Formula & Symmetry & Case & Functional & Result \\
\hline
NaLaZr2O6 & R3 & -1.5% uniaxial strain along [1-100] & PET-MAD-S 1.6 (machine-learned potential) & strain energy 1.796 meV per atom; uniaxial tensile stress (negative in compression) -2.886 GPa \\
AsCaO$_{3}$ & R$\bar{3}$ & - & HLE17 & calculated lowest direct band-gap energy E$_{dir}$ 2.207 eV \\
In$_{3}$Ru & P4$_{2}$/mnm & -1.5% isotropic strain within the (110) plane & DFT-r2SCAN & strain energy 5.962 meV per atom; mean in-plane normal stress in the tension-positive convention -2.818 GPa \\
SSbU & I4/mmm & - & DFT-HSE06 & magnetization M 0.87 μ_B/atom \\